Calculated properties

- Sb2O3 (antimony sesquioxide) in Cmc21, no spin: r2SCAN+rVV10 mass density 5.63 g cm⁻³, E_coh 4.26 eV per atom; vs experiment: Sb2O3 (phase not stated): cohesive energy 4.14 eV per atom (heats of formation); Sb2O3 (valentinite, Pccn): density 5.72 g/cm³